r²SCAN predicts that Ga_{Si} (site 4 of 8) in monoclinic SnGeSi4 (Pm) (1 out of 16) (remark: doubtful) has an energy of substitution of -0.14 eV.